Calculated properties

PBEsol on HSE06 geometries gives an Ir substitutional on Al (Ir_Al) in α-aluminium oxide (space group R-3c, No. 167) (charge -1, spin 1/2, about C1 symmetry, nucleus: O with 3 Al at 1.78 to 1.93 Å and 1 Ir at 2.27 Å, 2.27 Å from the atom with the most spin) a ¹⁷O isotropic hyperfine coupling constant of -114 MHz, an anisotropic ¹⁷O hyperfine coupling constant b (A∥ = a + 2b) of -20.9 MHz, an electric quadrupole interaction constant eQV_zz/h of O-17 of 1.97 MHz and a N↑ − N↓ in the atom's Voronoi cell of 0.138 electrons.
ωB97M-V/SMD//B3LYP-D4 predicts that the aqueous cleavage of the Si-H bond of Si-H at a corner of a ten-atom cage cut from silicon and capped with H, as on a (111) face (a cluster model of silicon) by HF with H3O⁺ (direct mechanism with no adduct intermediate, 3 additional explicit waters, preformed etchant complex at 1 mol/L) (remark: this method missed its lab check) has a gas-phase electronic contribution to the activation free energy at 25 °C of 111.4 kJ mol⁻¹, an implicit-solvent correction to the activation free energy at 25 °C of -22.1 kJ mol⁻¹, a ZPE contribution to ΔG‡ at 25 °C of 0.9 kJ mol⁻¹, a thermal enthalpy component of the free energy barrier at 25 °C of 3.2 kJ mol⁻¹ and a −TΔ‡S (25 °C) of 49.7 kJ mol⁻¹.
harmonic transition-state theory on rev-vdW-DF2 predicts that the reaction Mo(CH2CHCH2)Cp(CO)2* → MoCp(CO)2* + CH2CHCH2* on Mo(110) precovered with 9.1 CO per nm² (cell cross-section 1.75 nm^2) (remark: this method missed its lab check on clean surfaces' barriers; the barrier may be far too high, as the path may not begin at the reactant's lowest pose; any barrier to entering the layer is left out; may be too fast, as any rise to the separated fragments isn't counted) has a log10 of the reactive uptake coefficient at 300 °C, excluding site blocking by the layer of 0.0.
r²SCAN on r²SCAN+rVV10 geometries predicts that a surface Si atom (bonded to 3 N, and to N of the adsorbate; 0.2 Å below the adsorbate-free surface's top heavy atom) beside reacted SiH2(NEt2)2 (split into C8H21N2Si (on N and Si) and H (on Si)) on clean β-Si3N4(0001) slab (0.67 nm⁻² coverage) (remark: the surface is metastable, as it has a lower form; other products may be lower) has a ground-state Bader charge of Si of 3.02 e and a Bader charge on core-ionised Si, counting the hole's positive charge of 2.85 e.
HSE06 on r²SCAN geometries gives an O atom (bonded to 2 Ga; 3.14 Å from the defect) at interstitial H (charge -1; as a hydroxyl; nearest metals Ga at 2.4 Å, In at 2.7 Å, Ga at 2.8 Å, Ga at 3.1 Å and Ga at 3.2 Å) in amorphous In-Ga oxide (In:Ga = 1:2) (remark: such values missed their lab check; a learned potential made the glass; metals trap two of the electrons, and in HSE06 such forms are almost never as stable as charge +1; includes a lasting rearrangement of the glass) an electric quadrupole coupling constant C_Q of the O-17 nucleus of -5.93 MHz.
r²SCAN on HSE06 geometries gives a Ca–Ca defect pair (Ca_Al–Ca_Al) in w-aluminum nitride (charge +1, spin 3/2, about C1 symmetry, nucleus: Al with 4 N at 1.85 to 1.90 Å, 3.54 Å from the atom with the most spin) (remark: the ground state is unsure) a N↑ − N↓ in the atom's Voronoi cell of -0.007 electrons.
r²SCAN+rVV10 predicts that one N atom on free-standing monolayer h-BN with a six-atom hole (one ring) (remark: not checked against measurements; roughly relaxed, and needn't be a minimum or a saddle) has an energy relative to the free atom held at the neck of the widest channel of -0.20 eV.
HSE06 on r²SCAN geometries gives an In atom (bonded to 5 O; 3.95 Å from the defect) at an O vacancy holding one H (charge +1; as H on metal; the missing O was bonded to 1 In and 3 Zn; nearest metals Zn at 2.0 Å, In at 2.2 Å, Zn at 2.3 Å, In at 3.0 Å and Zn at 3.1 Å) in amorphous In-Zn oxide (In:Zn = 1:1) (remark: such values missed their lab check, which had only other elements; a learned potential made the glass; includes a lasting rearrangement of the glass) a ¹¹⁵In quadrupolar coupling constant C_Q of 169 MHz.
r²SCAN+rVV10 predicts that a surface Ti atom (bonded to H and 5 N, and to Si of the adsorbate; 0.1 Å below the adsorbate-free surface's top heavy atom) beside intact adsorbed SiH3 on bare (100) face of TiN (0.86 nm⁻² coverage) has a bond distance R(Ti–H) of 2.06 Å, a shortest Ti–N bond length of 2.07 Å, a maximum bond distance r_max(Ti–N) of 2.13 Å and a substrate–adsorbate bond distance d(Ti–Si) of 3.03 Å.
r²SCAN+rVV10 predicts that a slab model of the monoclinic Hf0.5Zr0.5O2 (001) surface (P21/c, free-standing, 6 cation layers) (Hf and Zr in alternate planes, 2×1 cell, bare, doped with 1 Be for Hf and 1 O vacancy per 53 Å² cell, dopants in the middle layers) (remark: not checked against measurements) has an E_sol(Be) per Be, wurtzite BeO absorbed, monoclinic HfO2 expelled of 2.373 eV per Be.
r²SCAN on PBEsol geometries gives Al on Zr's site at the prismatic ⟨a⟩ edge dislocation in Zr (space group P63/mmc) (Burgers vector 1/3⟨11-20⟩, line along [0001], glide plane (1-100), one defect per 10.2 Å of line) (remark: this method missed its lab check in other metals) a defect–dislocation binding energy, positive for attraction of 0.39 eV.
binary-encounter-Bethe (BEB) theory on G0W0 levels//ωB97X-D3(BJ) gives gaseous V(NH2)3 (name: triamidovanadium) (remark: not checked against measurements) a total electron ionization cross section at 8 eV of 0.00647 Å², a total electron ionization cross section at 10 eV of 0.415 Å², a total electron ionization cross section at 12 eV of 1.37 Å², a total electron ionization cross section at 15 eV of 3.01 Å², a total electron ionization cross section at 20 eV of 5.85 Å² and a total electron ionization cross section at 30 eV of 9.63 Å².
r²SCAN predicts that a Ga atom (with a share of the trapped electrons; neighbours O at 1.94, 1.96 and 1.97 Å; nearest metal Zn at 2.61 Å; 1.34 Å from the defect) at an O vacancy (charge 0; the missing O was bonded to 2 Ga and 1 Zn; nearest metals Ga at 1.3 Å, Zn at 1.9 Å, Ga at 2.7 Å, Zn at 2.8 Å and In at 3.4 Å) in a-In–Ga–Zn–O with cation ratio In:Ga:Zn = 2:1:2 (remark: such values missed their lab check; a learned potential made the glass; includes a lasting rearrangement of the glass) has a ⁷¹Ga C_Q of -22.6 MHz and an asymmetry parameter of the nuclear quadrupole interaction of 0.13.
ωB97M-V/SMD//B3LYP-D4 gives the first intermediate in the aqueous cleavage of the Si-N bond of SiF3-N(SiH3)2 (a cluster model of silicon nitride) by HF (2 further explicit waters, etchant at 1 mol/L, associative path; at this point: adduct) a Wiberg bond order between the central Si and the leaving N of 0.75, an intrinsic atomic orbital (IAO) charge on the Si center of 2.00 e and a charge of the departing N atom in the intrinsic atomic orbital basis of -1.34 e.
harmonic transition-state theory on rev-vdW-DF2 predicts that the reaction Si3H8* → SiH3SiH2* + SiH3* on Co/Si-terminated CoSi(100) precovered with 8.5 Cl per nm² (cell cross-section 1.17 nm^2) (remark: this method missed its lab check on clean surfaces' barriers; the surface itself rearranges; no saddle, and the path may rise further) has a log10 of the reactive uptake coefficient at 300 °C, excluding site blocking by the layer of -22.8.
PBEsol (partly with r²SCAN force constants) + T-matrix and Boltzmann transport predicts that Br on As's site in zinc-blende InAs (space group F-43m) (charge +2, no free-carrier scattering, 1e20 defects/cm³) (remark: the same calculation in r2SCAN missed its lab check on dopants that give free carriers; the defect's scattering is probably a little low; the host's gap nearly or wholly closes in this functional) has a κL reduction at room temperature of 43 % and an excess thermal resistivity at room temperature of 36 m K/kW.
rev-vdW-DF2 gives the reaction Al(N(CH3)2)* → Al* + N(CH3)2* on Al/Rh-terminated RhAl(110) precovered with 5.9 P per nm² (cell cross-section 1.01 nm^2) (remark: this method missed its lab check on clean surfaces' barriers; the surface itself rearranges; the barrier may be too high, as the path starts above the reactants' lowest state) an activation energy (Ea) relative to the adsorbed reactant state of 1.36 eV and an Ea of the reverse step, with the products adsorbed apart as the reference of 0.39 eV.
LDA on r²SCAN+rVV10 geometries predicts that a metal-ferroelectric-metal stack of (001)-oriented P4mm PbZr0.5Ti0.5O3 and Cr(001) electrodes at zero bias (17 cation planes thick, ending in PbO, ordered alloy, bcc Cr strained to fit the film, abrupt single-domain model) (remark: the same calculation in r2SCAN+rVV10 missed its lab check; sensitive to spin; a band edge is near the Fermi level in r2SCAN+rVV10, so carriers may spill into the film; electrons in the film probably pin an interface's barrier; includes any change in the interface's bonding) has a change in electron Schottky barrier height on polarization reversal (P away from minus toward the electrode) of -0.09 eV.
r²SCAN predicts that Cr on Ga's site at the perfect basal screw dislocation in hexagonal gallium(III) nitride (space group P6_3mc, No. 186) (Burgers vector 1/3⟨11-20⟩, line along ⟨11-20⟩, core structure: shuffle set, in the middle of a six-membered ring, one defect per 12.7 Å of line) has a nearest-neighbor distance of Cr at the dislocation core, charge state 0 of 1.92 Å, a Löwdin atomic charge of Cr at the dislocation core (defect charge state 0) of 1.28 e, a Hirshfeld moment on the Cr atom at the dislocation core (q = 0) of 2.71 Bohr magnetons, a core-centre distance of the minimum-energy site, charge 0 of 1.8 Å and a Voronoi excess volume, before segregation, of its most favourable core site at charge 0 of 2.1 %.
HSE06 on r²SCAN geometries predicts that an O atom (neighbours Zn at 2.03 Å (which has 4 O), In at 2.10 Å (5 O), In at 2.11 Å (6 O), In at 2.17 Å (6 O); 3.94 Å from the defect) at an O vacancy with one H 2.7 Å away (charge -1; as H on metal; the missing O was bonded to 1 In and 3 Zn; the metals nearest to the vacant site are Zn at 1.6 Å, Zn at 1.8 Å, In at 2.0 Å, Zn at 2.2 Å and Zn at 3.1 Å) in a-In–Ga–Zn–O with cation ratio In:Ga:Zn = 5:1:6 (remark: such values missed their lab check; a learned potential made the glass; it may ionize in a larger cell; metals trap two of the electrons, and in HSE06 such forms are almost never as stable as charge +1) has an electric quadrupole coupling constant C_Q of the O-17 nucleus of 3.75 MHz and an asymmetry parameter of the nuclear quadrupole interaction of 0.53.
RPBE predicts that a W self-interstitial (W_i) in tetragonal tungsten disilicide (space group I4/mmm, No. 139) (remark: the same calculation in r2SCAN missed its lab check on diffusion in compounds; its lowest form is W on Si's site plus Si interstitial; a lower path may exist; may not be converged with the cell's size) has an activation energy for diffusion in the basal plane (formation + migration), stoichiometric crystal at 300 °C of 10.54 eV and a defect formation energy plus migration barrier along the c axis, stoichiometric crystal at 300 °C of 11.60 eV.
G0W0@ωB97X-D3(BJ)//ωB97X-D3(BJ) gives gaseous Mn(OH)(hfac) (name: (hexafluoroacetylacetonato)(hydroxo)manganese) (remark: not checked against measurements) an ionisation energy of occupied level 37, counted from the highest, degenerate levels grouped of 29.6 eV, an ionisation energy of occupied level 38, counted from the highest, degenerate levels grouped of 33.2 eV and an ionisation energy of occupied level 39, counted from the highest, degenerate levels grouped of 38.6 eV.
r²SCAN predicts that GaSb (space group F-43m) (in uniaxial strain normal to (110), lateral lattice held) has a tension-positive in-plane direct stress along [001] at the highest stress reached of 4.09 GPa, an in-plane normal stress component orthogonal to [001] at the stress maximum (positive if tensile) of 1.62 GPa, a smallest gallium–antimony separation at maximum stress between atoms that were neighbours at zero strain of 2.71 Å and a maximum Ga–Sb bond length at peak stress (bonds as defined in the unstrained crystal) of 3.06 Å.
BEEF-vdW on rev-vdW-DF2 geometries predicts that an ordered monolayer of the thiol C11H22S (R-SH → RS* + ½ H2, R = undec-10-enyl) on pristine (0001) facet of Co (areal density 4.76 nm⁻², 1-molecule supercell) (remark: not checked against measurements; uncertain by about 0.2 μB) has an adsorption-induced change in the spin magnetic moment of the ferromagnetic slab of -0.5 μB per molecule.
PBEsol ΔSCF on r²SCAN+rVV10 geometries gives a surface O atom (bonded to 2 Ta, and to Ta of the adsorbate; 1.9 Å below the adsorbate-free surface's top heavy atom) beside the adsorbed product of the step O-Ta(NMe2)4* + H2O → O-Ta(NMe2)3(OH)* + HNMe2 (earlier: Ta(NMe2)5 binds at O-H and loses NMe2 as HNMe2) on amorphous Ta2O5 surface with OH at an areal density of 4.7 nm⁻² (0.79 nm⁻² coverage) (remark: its lab check passed, but had no case like this; one small patch, and a learned potential made the glass; the surface is metastable, as it has a lower form; the product may have lower forms) an EB(O 1s) (adsorbate-free surface E_vac = 0, calibrated to one experimental line) of 535.29 eV and an O 1s core-level shift with respect to the substrate line of -0.05 eV.
HSE06 on r²SCAN geometries gives an O atom (bonded to 2 In and 2 Zn at 1.94 to 2.20 Å) in In-Zn-O in the amorphous phase (In:Zn at. ratio 1:2) (sample 3, generated by quenching, no defect introduced) (remark: such values missed their lab check; a learned potential made the glass) an electric quadrupole coupling constant C_Q of the O-17 nucleus of -1.73 MHz.
r²SCAN ΔSCF on r²SCAN+rVV10 geometries gives a C atom (bonded to H and 2 C; one of 3 alike) of intact adsorbed pyridine on bare (110) face of GaAs (0.74 nm⁻² coverage) (remark: not checked against measurements) an initial-state part of the C 1s shift (relative to C bonded to H and 2 C in gaseous pyridine, a mean over 3 such atoms) of 1.39 eV.
r²SCAN gives a B–Si defect pair (B_Ge–Si_Ge) in alpha-germanium (at the measured lattice, charge -1, C3v symmetry, atom: the defect's B, with 1 Si and 3 Ge as neighbours) a maximum eigenvalue of the atom's 3×3 on-site Hessian block (all other atoms frozen) of 11.9 eV/Å², a second-largest eigenvalue of the single-atom Hessian (all other atoms frozen) of 10.3 eV/Å² and an on-site force constant along the softest direction (all other atoms fixed) of 10.3 eV/Å².
rev-vdW-DF2 predicts that the reaction CH3CH* → CH3C* + H* on Ni/Si-terminated NiSi(010) (axes b < a < c) (remark: this method missed its lab check) has an activation energy (Ea) relative to the adsorbed reactant state of 0.82 eV.
HSE predicts that V_O–2F complex near the interface of a-Al2O3 on a-InGaZnO4 (in the amorphous InGaZnO4, 1.5 Å away from interface 1) (remark: one site in one model; a nearby site is lower; a lower state of another sort isn't counted; a lower structure may be missing; not checked against measurements) has a F binding energy, positive when bound, referenced to 2 separate F_i 6.3 Å into a-InGaZnO4, EF at the VBM of a-InGaZnO4 of 2.40 eV and an Eb (positive = bound) vs. 2 isolated interstitial F atoms 6.3 Å into a-InGaZnO4, EF at midgap of a-InGaZnO4 of 2.40 eV.
r²SCAN+rVV10 predicts that (Y,V)-codoped HfO2 in the non-polar Pbcn phase, with Y on 3.12% and V on 3.12% of cation sites (zero pressure, one Hf30YVO64 SQS) (remark: not checked against measurements) has a min(apc, bpc, cpc) of 4.906 Å, an intermediate-length cell edge in the pseudocubic setting of 5.193 Å and a longest edge of the pseudocubic cell of 5.705 Å.
harmonic transition-state theory on RPBE//rev-vdW-DF2 gives the reaction W(C6H6)* → W* + C6H6* on W(110) a log10 of the reverse rate constant in s⁻¹ at 300 °C, per site at unit coverages of 7.6.